DFT results

| formula | symmetry | case | theory | remark | result |
|---|---|---|---|---|---|
| Cs2TlTiCl6 | R-3 | neutral Cl vacancy, 30-atom cell | PBEsol | - | theoretical largest gap near EF 2.596 eV; theoretical HOMO-LUMO gap 0.000 eV |
| monoclinic YAgSSe | P2₁ | P atom occupying a Se lattice site, 1 in 8 | vdW-DF2 | doubtful: it includes the strain energy of another functional's geometry | ΔE_sub 1.93 eV |
| hexagonal Ni₅Al(101̄0) slab | P6̄2m | 11.2 Å film | PBEsol+DMFT | - | largest paramagnetic-state d-shell local moment at long times 0.439 Bohr magnetons; largest instantaneous d-shell moment m_inst 1.020 Bohr magnetons; mass enhancement factor 2.165 |
| orthorhombic Ba₂Mg₂AlGa | Imma | - | WC | - | theoretical Eg 0.00 eV |
| orthorhombic HfFeIn₅ | Pmmm | neutral Hf on the Fe site, 28-atom cell | r²SCAN | - | mean radial shift ⟨Δr⟩ of the defect's first neighbours (negative if inward) 0.125 Å; maximum host-atom displacement 0.132 Å |
| ScPdAuZn | F-43m | (110) surface, 6.8 Å film | HSE06 | - | electron work function 3.99 eV |
| orthorhombic MgZn₆Ga₂ | Immm | neutral Mg interstitial, 27-atom cell, from the pure elements | r²SCAN | doubtful: a label or description may not fit the structure that was computed | E_form -0.30 eV |
| Rb4AlIn3Bi4H4 | P3m1 | - | LAK | doubtful: it includes the strain energy of another functional's geometry | mixing enthalpy with respect to P3m1 RbInBiH and P3m1 RbAlBiH 2.087 meV per atom |